Simulation summary

When a surface N atom (bonded to H and Si, and to V of the adsorbate; donating an H bond to N; level with the adsorbate-free surface's top heavy atom) beside the adsorbed product of the step N-H* + VOCl3 → N-VOCl2* + HCl on β-Si3N4(0001) with 6.0 NH2 and 6.0 NH per nm² (coverage 0.67 per nm²) is calculated with r²SCAN on r²SCAN+rVV10 geometries (remark: the product may have lower forms), the atoms-in-molecules (AIM) charge on N in the ground state is -1.55 e.

When a Ga atom (neighbours O at 1.87, 1.90, 1.96 and 1.98 Å; H at 1.61 Å; nearest metal Ga at 2.75 Å; 1.61 Å from the defect) at an O vacancy with two H 3.9 and 4.1 Å away (charge 0; as two H on metals; the missing O was bonded to 3 Ga; the metals nearest to the vacant site are Ga at 2.1 Å, Ga at 2.1 Å, Ga at 2.8 Å, Ga at 2.9 Å and Ga at 2.9 Å) in amorphous InGaO_x (In/Ga = 1/5) is calculated with r2SCAN (remark: such values missed their lab check; a learned potential made the glass; includes a lasting rearrangement of the glass), the C_Q(⁷¹Ga) is -26.3 MHz and the EFG tensor asymmetry is 0.51.